HSE06 on r2SCAN geometries gives an H atom (neighbours Zn at 1.76 Å (which has 4 O), Zn at 1.83 Å (4 O); nearest O at 2.39 and 2.43 Å) with the most spin in its sphere at interstitial H (charge 0; as H on metal; nearest metals Zn at 1.8 Å, Zn at 1.8 Å, In at 2.9 Å, In at 3.0 Å and Zn at 3.2 Å) in amorphous In-Zn-O with In:Zn = 1:1 (remark: a learned potential made the glass; the structure isn't a minimum in HSE06; this form is never the stable one in HSE06) a net s spin on the atom (in its PAW sphere) of 0.227 electrons.

DFT-r2SCAN gives an O atom (neighbours Ga at 1.84 Å (which has 5 O), Ga at 1.87 Å (5 O), In at 2.19 Å (6 O); H at 2.29 Å; 2.29 Å from the defect) at interstitial H (charge 0; as H on metal; nearest metals Ga at 2.0 Å, Ga at 2.7 Å, Ga at 2.8 Å, Ga at 3.0 Å and Ga at 3.1 Å) in amorphous In-Ga oxide (In:Ga = 1:2) (remark: a learned potential made the glass; this form is never the stable one in HSE06) a net s spin on the atom (in its PAW sphere) of 0.003 electrons and a net p spin on the atom (in its PAW sphere) of 0.042 electrons.

DFT-r2SCAN gives an O atom (neighbours Zn at 2.00 Å (which has 4 O), Zn at 2.01 Å (4 O), In at 2.14 Å (5 O), In at 2.21 Å (4 O); 2.61 Å from the defect) at an O vacancy (charge +1; the missing O was bonded to 2 In and 2 Zn; nearest metals In at 2.0 Å, Zn at 2.1 Å, In at 2.5 Å, Zn at 2.6 Å and Zn at 3.4 Å) in amorphous In-Zn-O with In:Zn = 1:5 (remark: a learned potential made the glass; it may ionize in a larger cell; this form is never the stable one in HSE06) a net s spin on the atom (in its PAW sphere) of 0.007 electrons and a net p spin on the atom (in its PAW sphere) of 0.055 electrons.

LAK on r2SCAN geometries predicts that an O atom (neighbours Ga at 1.89 Å (which has 3 O), Ga at 1.92 Å (4 O), In at 2.24 Å (6 O); 2.03 Å from the defect) at an O vacancy holding one H (charge 0; as H on metal; the missing O was bonded to 3 Ga; nearest metals Ga at 1.6 Å, Ga at 1.9 Å, Ga at 2.3 Å, Ga at 3.4 Å and Ga at 3.6 Å) in amorphous In-Ga-O with In:Ga = 1:5 (remark: a learned potential made the glass; this form is never the stable one in HSE06) has a net s spin on the atom (in its PAW sphere) of 0.007 electrons and a net p spin on the atom (in its PAW sphere) of 0.068 electrons.

HSE06 on r2SCAN geometries predicts that a Ga atom (neighbours O at 1.78, 1.88, 1.91 and 1.94 Å; nearest metal Ga at 2.79 Å; 1.91 Å from the defect) at an O vacancy (charge +1; the missing O was bonded to 3 Ga; nearest metals Ga at 1.8 Å, Ga at 1.8 Å, Ga at 1.9 Å, Ga at 3.4 Å and Ga at 3.5 Å) in Ga2O3 with an amorphous structure (remark: a learned potential made the glass; this form is never the stable one in HSE06) has a net s spin on the atom (in its PAW sphere) of 0.001 electrons, a net p spin on the atom (in its PAW sphere) of 0.006 electrons and a net d spin on the atom (in its PAW sphere) of 0.008 electrons.

LAK on r2SCAN geometries gives an In atom (neighbours O at 2.05, 2.10, 2.11, 2.19 and 2.21 Å; nearest metal Zn at 2.98 Å; 5.01 Å from the defect) at an O vacancy holding one H (charge 0; as H on metal; the missing O was bonded to 3 In and 1 Ga; nearest metals In at 2.0 Å, Ga at 2.1 Å, In at 2.2 Å, In at 2.3 Å and Zn at 3.2 Å) in amorphous In-Ga-Zn-O (In:Ga:Zn = 3:1:2) (remark: a learned potential made the glass; it may ionize in a larger cell; this form is never the stable one in HSE06) a net s spin on the atom (in its PAW sphere) of 0.002 electrons, a net p spin on the atom (in its PAW sphere) of 0.002 electrons and a net d spin on the atom (in its PAW sphere) of 0.000 electrons.

HSE06 on r2SCAN geometries predicts that an In atom (neighbours O at 2.07, 2.12, 2.18 and 2.34 Å; nearest metal Ga at 3.28 Å; 2.12 Å from the defect) with the most spin in its sphere at an O vacancy holding one H (charge 0; as H on metal; the missing O was bonded to 4 In; nearest metals In at 2.1 Å, In at 2.2 Å, In at 2.6 Å, In at 2.7 Å and Ga at 3.6 Å) in amorphous InGaZnO4 of low density (5.53 g/cm³) (remark: a learned potential made the glass; this form is never the stable one in HSE06) has a net s spin on the atom (in its PAW sphere) of 0.104 electrons, a net p spin on the atom (in its PAW sphere) of 0.084 electrons and a net d spin on the atom (in its PAW sphere) of 0.009 electrons.

LAK on r2SCAN geometries gives an In atom (neighbours O at 2.07, 2.13, 2.14, 2.18 and 2.21 Å; nearest metal In at 3.05 Å; 4.52 Å from the defect) at an O vacancy (charge +1; the missing O was bonded to 2 In and 2 Zn; nearest metals Zn at 2.0 Å, In at 2.1 Å, In at 2.3 Å, Zn at 2.4 Å and In at 3.2 Å) in amorphous In-Ga-Zn oxide (In:Ga:Zn = 1:1:2) (remark: a learned potential made the glass; this form is never the stable one in HSE06) a net s spin on the atom (in its PAW sphere) of 0.003 electrons, a net p spin on the atom (in its PAW sphere) of 0.001 electrons and a net d spin on the atom (in its PAW sphere) of 0.000 electrons.